Crystal; System; Functional; Phonon thermal conductivity κ_ph in the direction where it is highest, from the Boltzmann equation with r2SCAN at 900 K [W/(m·K)]; Isotropic average of the lattice thermal conductivity tensor at 900 K without isotopic disorder (phonon Boltzmann equation, r2SCAN meta-GGA) [W/(m·K)]; Fractional four-phonon contribution to the inverse lifetime of heat-carrying phonons at 900 K from Boltzmann transport theory at the r2SCAN level [%]; Phonon mean free path at 50% cumulative lattice thermal conductivity at 900 K (BTE, r2SCAN) [nm]; r2SCAN-BTE κ_l ∥ a at 900 K [W/(m·K)]; Lattice thermal cond. κ_latt ∥ b (T = 900 K, r2SCAN, Boltzmann eq.) [W/(m·K)]
chalcopyrite As2SiZn; temperature: 900; r²SCAN+rVV10; 6.48; 6.34; 24.4; 78.1; 6.48; 6.48